Computed values

gas-phase reaction MoBr$_4$ + HCl → MoBr$_3$Cl + HBr by ωB97X-D3(BJ) => new Mo–Cl bond length in the first product 2.22 angstrom, Mo-Cl Mayer BO (bond formed, product 1) 1.13, partial atomic charge (Hirshfeld) on Mo in product 1 0.52 e, length of the new hydrogen–bromine bond in the second reaction product 1.42 angstrom, MBO(H–Br) for the new bond in the second product 0.99
transition state for the insertion reaction MoO$_2$Cl$_2$ + GeH$_2$ → MoO$_2$(GeH$_2$Cl)Cl in the gas phase, step 2 of 2 along the singlet reaction coordinate by ωB97X-D3(BJ) => Mo–Cl distance (bond broken in the reaction) 3.04 angstrom, MBO of the Mo–Cl bond that breaks in the reaction 0.21, distance between the Mo and Ge atoms that become bonded in the reaction 2.54 angstrom, Mayer bond index of the Mo-Ge bond that the reaction creates 0.90, distance between the Ge and Cl atoms that become bonded in the reaction 2.20 angstrom, Mayer bond index of the Ge-Cl bond that the reaction creates 0.89